AsH3 adsorbed on bare Ta(110), coverage 0.81 per nm², reacted: split into As (on Ta) and 3 × H (on Ta), 3 As-H bonds opened
functional: rev-vdW-DF2
shortest adsorbate–surface As–Ta distance: 2.55 angstrom